First-principles data

| crystal | space group | functional | remark | result |
|---|---|---|---|---|
| RhTiLiGe | F-43m, no. 216 | DFT-HSE06 | - | volume per atom 13 Å3/atom |
| Co6PdMn5 | Cmmm, no. 65 | DFT-r2SCAN | - | spin polarisation of the electronic states near the Fermi level -8.18 %; largest local spin magnetic moment μ_spin 3.396 μB |
| AuCu3-type Pb3U | Pm-3m, no. 221 | CHGNet 0.3.0 (machine-learned potential) | not the ground state | Hill-averaged shear modulus G_H 7.67 GPa; aggregate Young's modulus Y (VRH) 22.10 GPa; C11 64.72 GPa; C12 59.72 GPa; C44 15.52 GPa; VRH Poisson's ratio 0.440 |
| SnIrBaO6 | P312, no. 149 | DFT-r2SCAN | - | ρ 6.325 g/cc; mean NN distance 2.044 Å; length of lattice vector a 5.367 Å; c-axis length 5.727 Å; mean bond length between the Sn site and its 6 nearest neighbours 2.076 Å |